First-principles data

YNb3C3 [C2/m, no. 12] | DFT-r2SCAN | total magnetic moment per atom 0.00 Bohr magnetons per atom
KBaTaReO6 [F-43m] | DFT-HSE06 | E_f -2.44 eV atom⁻¹
Co2PtCu2 [Cmmm, no. 65] | DFT-r2SCAN | mass per unit volume 12.10 g/cc | energy above the convex hull of competing phases 55 meV per atom | E_coh per atom 4.65 eV atom⁻¹ | DOS(EF) 0.55 per eV per atom
FePt6AlB [P4/nmm, no. 129] | a learned potential, on a structure that the potential relaxed and DFT didn't | volume of the MLFF-optimized structure without DFT optimization 14.07 Å^3/atom | formation energy from a machine-learning potential on its own relaxed structure without DFT relaxation -0.380 eV atom⁻¹ | MLIP energy above competing phases (MLIP-relaxed structure, no DFT relaxation) 64 meV per atom